formula	symmetry	case	experimental value	method	result
antiperovskite InLa<sub>3</sub>O	-	-	superconducting temperature = 10 K (perovskite)	anisotropic Eliashberg theory in PBEsol	T<sub>c</sub> (aniso. Eliashberg) 0.0 K
CdK<sub>4</sub>O<sub>3</sub>	Cc	-	-	r²SCAN	magnetic moment per atom 0.00 μB per atom
LiCaNi2Ge2	P-3m1	(10-12) surface, no spin	-	r²SCAN	E<sub>surf</sub> 1.21 J/m^2
AlCuTe<sub>4</sub>Zn<sub>2</sub>	I-42m	-	-	an optimally tuned hybrid with spin-orbit coupling	calculated bandgap energy 2.36 eV